Simulation summary

Q: What does PBE give for trigonal Rb₂PdC₂ [P-3m1, no. 164] (biaxially strained by +1.5% in the (0001) plane, cell otherwise fixed)?
A: The mean distance to the nearest neighbour is 2.209 Å, the shortest distance from C to its first shell of neighbours is 1.274 Å and the longest distance from C to its first shell of neighbours is 1.274 Å.

Q: What does optB86b-vdW give for a 2D form of TiSnF₈ (under an in-plane biaxial strain of -1%)?
A: The electron affinity is 6.92 eV.